Simulation summary

InGaZnO4 quenched into the amorphous state at 3 K ps⁻¹, O atom (bonded to 3 In and 1 Zn; 3.05 Å from the defect) at an O vacancy holding one H (charge -1; as H on metal; the missing O was bonded to 2 In and 1 Zn; nearest metals In at 1.8 Å, In at 1.8 Å, Zn at 2.0 Å, Ga at 3.0 Å and Ga at 3.4 Å); LAK on r²SCAN geometries (remark: such values missed their lab check; a learned potential made the glass; metals trap two of the electrons, and in HSE06 such forms are almost never as stable as charge +1); ¹⁷O quadrupole coupling C_Q (eQV_zz/h): -2.07 MHz
clean TiO2(110) (rutile), etch step CH3F(g) → CH3 (on 1 O) + F (on 1 Ti) (CH3F breaking its C-F bond), A = 1.15 nm² per surface cell; HSE06-D3(BJ)//r²SCAN+rVV10 (remark: not checked against measurements; sensitive to the slab's thickness); energy barrier from the adsorbed state: 1.98 eV; saddle-point energy relative to the separated reactants: 1.31 eV; reverse activation barrier, Ea,rev: 3.11 eV
wurtzite gallium mononitride (space group P63mc), B_Ga–Vac_Ga complex, charge 0, spin 3/2, about C1 symmetry, nucleus: N with 1 B at 1.60 Å and 2 Ga at 1.99 to 2.00 Å, with the most spin; DD-PBE0 on HSE06 geometries; ¹⁴N isotropic hyperfine coupling constant: 10.8 MHz; ¹⁴N anisotropic hyperfine constant b (A∥ = a + 2b): 12.7 MHz; e²Qq/h (¹⁴N): 3.52 MHz; atomic spin population (Voronoi partitioning): 0.810 electrons
corundum (aluminum(III) oxide), Er_Al, charge-neutral; DFT-PBEsol; Er self-force constant along the softest principal axis: 17.7 eV/Å²; intermediate principal on-site spring constant k_mid of erbium: 31.7 eV/Å²; on-site force constant of Er along the stiffest direction: 31.7 eV/Å²